Simulation summary

Within r²SCAN+rVV10, C₉H₁₁N₃O₄ (P2₁, no. 4) is found to have an energy above hull of 163 meV/atom, a cohesive energy of 4.88 eV/atom and a density of 1.59 g/cm³.